formula  case  method  remark  grafting energy per molecule from the vapour onto the ungrafted surface (favourable when negative) [eV]  reaction energy per unit area relative to the uncoated surface and gas-phase molecules (negative = favorable) [eV/nm²]  work function Φ of the uncoated substrate [eV]
bare Cu(100)  ordered monolayer of the sulfonic acid C18H38O3S (R-SO3H → RSO3* + ½ H2, R = octadecyl), 5.26 molecules per nm², 2 per cell  rev-vdW-DF2  not checked against measurements  -2.73  -14.3  4.82